Compound  Space group  Theory  ρ [g/cc]  Decomposition energy (negative if stable) [meV atom⁻¹]  Cohesive energy Ec [eV/atom]  D(EF) [per eV per atom]
InTa8Te  Cmcm, No. 63  r2SCAN+rVV10  14.32  91  7.19  0.84